Calculated properties

r²SCAN gives Ca<sub>3</sub>OSe<sub>2</sub> (C2/c) an energy above hull of 103 meV/atom, a cohesive energy of 4.88 eV/atom and a density of 3.48 g/cm³.